Q: What does r²SCAN give for a disordered solid solution of Y$_{1.25}$Lu$_{0.75}$O$_{3}$ [Ia$\bar{3}$]?
A: The atomic volume is 14.5 Å³ per atom.

Task: estimate the HSE result for Hf migration by the interstitial mechanism in La2O3 [P-3m1] (hexagonal, charge +4).
Answer: migration energy in the (0 0 1) plane 1.43 eV

Q: What does r²SCAN give for a (110)-oriented surface of cubic Ce$_{3}$S$_{4}$ [I$\bar{4}$3d] (top layer Ce, then S)?
A: The work function Φ is 2.49 eV.

Q: What does r²SCAN give for a (110)-oriented surface of cubic MgSc$_{3}$O [Pm$\bar{3}$m] (top layer half a layer of Sc, then ScMgO)?
A: The Sc surface-atom displacement along the outward normal, referenced to the slab center is -0.04 Å.

Q: What does PBE0 give for the carbon–hafnium complex ($\mathrm{C_{O}}$–$\mathrm{Hf_{Ga}}$) in β-Ga$_{2}$O$_{3}$ (remark: the host may rearrange around C_O–Hf_Ga(+2))?
A: The pair binding energy for $\mathrm{C_{O}}^{+}$ + $\mathrm{Hf_{Ga}}^{+}$ -> ($\mathrm{C_{O}}$-$\mathrm{Hf_{Ga}}$)$^{2+}$ (positive if bound) is -0.46 eV.

Q: What does r2SCAN+rVV10 with HSE06 band edges give for a chromium dopant on a zinc site in orthorhombic ordered Cd$_{0.25}$Zn$_{0.75}$Se [Amm2] (atomic position 4e: 0.5, 0.25, 0.25)?
A: The no-phonon line energy for electron trapping by the defect in charge state +1 is 1.38 eV, the Franck-Condon shift d$_{FC}$ for capture of an electron by a center of charge +1 is 0.27 eV, the mean phonon energy E$_{ph}$ for capture of an electron by the +1 charge state is 23 meV, the lower bound on the Huang–Rhys factor S for electron capture in charge state +1 is 11.9, the classical barrier height E$_{b}$ for radiationless electron capture at defect charge +1 is 1.15 eV and the peak emission energy E$_{em}$ for electron capture at charge +1 (if radiative) is 1.11 eV.

Q: What does HSE give for a (100)-oriented surface of monoclinic CuC$_{4}$N$_{2}$H$_{4}$Cl$_{2}$ [C2/m] (top layer 2 H, then Cl, from the bulk band edges)?
A: The electron affinity χ is 3.86 eV.

Task: estimate the HSE06 on a learned potential's paths result for gallium diffusion via vacancies in monoclinic NbGaO$_{4}$ [C2/m] (ion charge: 3, path: the easiest).
Answer: E$_{m}$ 1.48 eV

Task: estimate the r2SCAN with HSE06 band edges result for a lanthanum dopant on a calcium site in double perovskite CaBa$_{2}$TeO$_{6}$.
Answer: number of unpaired electrons per defect of charge +1 0.00, number of unpaired electrons per defect of charge 0 1 and number of unpaired electrons per defect of charge -1 0.00

Q: What does r2SCAN+rVV10 with HSE06 band edges give for a bismuth vacancy in rhombohedral BiSiTe$_{3}$ [R$\bar{3}$] (remark: further charges may be stable; From another starting structure this defect rearranged the whole cell, so a lower form exists, its energies are upper limits, and its levels may be wrong)?
A: The number of unpaired electrons per defect of charge -2 is 1 and the number of unpaired electrons per defect of charge -3 is 0.00.

Task: estimate the r²SCAN result for monoclinic Mg$_{2}$Te$_{3}$O$_{8}$ [C2/c].
Answer: closest Te–O contact distance 1.87 Å and closest Mg–O contact distance 2.03 Å

Task: estimate the r²SCAN result for RuNbO4 [I41md].
Answer: atomic volume 11.2 Å³ per atom